formula  system  method  remark  incremental reaction energy per added molecule (3.20 → 3.74 nm⁻², negative if exothermic) [eV]  incremental reaction energy per added molecule (3.74 → 4.48 nm⁻², negative if exothermic) [eV]
unfunctionalized TiN(100)  ordered monolayer of the thiol C18H38S (R-SH → RS* + ½ H2, R = octadecyl)  BEEF-vdW on rev-vdW-DF2 geometries  not checked against measurements; a small difference, which magnifies errors  -2.6  -1.6